Calculated properties

| Compound | Space group | System | Functional | Remark | Result |
|---|---|---|---|---|---|
| rutile PbO$_2$ | - | substitutional Br impurity at the O site, 1 of 16 replaced | r2SCAN | - | lattice constant a 5.096 Å; lattice constant c 3.478 Å; mean distance from the doped site to its 3 nearest neighbours 2.686 Å; change in volume per atom 6.590 % |
| Ba$_3$SrNb$_2$O$_9$ | No. 164 | substitutional Si impurity at the O site (6-fold site), 1 of 18 replaced | r2SCAN | - | lattice constant c 7.585 Å; mean distance from the doped site to its 2 nearest neighbours 2.636 Å; change in volume per atom 3.944 % |
| PdNb2S6 | C2/m | - | r2SCAN | doubtful: it includes the strain energy of another functional's geometry | formation energy -0.93 eV/atom |
| NbV$_2$C$_2$ | No. 166 | neutral vacant C site, 35-atom supercell, referenced to the pure elements | BEEF-vdW | doubtful: it includes the strain energy of another functional's geometry | formation energy 1.44 eV |
| LaPdSi | No. 109 | - | r2SCAN+D3(BJ)-ATM | - | volume 22.2 Å³/atom |
| fluorite-type PtSn$_2$ | - | substitutional Pb impurity at the Pt site, 1 of 8 replaced | r2SCAN | - | lattice constant a 6.596 Å; mean distance from the doped site to its 8 nearest neighbours 3.058 Å; change in volume per atom 5.433 % |
| Y3RhIn2Al3 | P31m | Fe substituting for Al, 1 in 9 | r2SCAN | - | lattice constant a 7.142 Å; lattice constant c 4.432 Å; mean distance from the doped site to its 6 nearest neighbours 2.730 Å; change in volume per atom -0.153 % |
| Ca$_2$Pd$_4$AlGe$_3$ | No. 115 | neutral Pd interstitial, 30-atom supercell, referenced to the pure elements | HSE06 | doubtful: it includes the strain energy of another functional's geometry | formation energy 0.51 eV |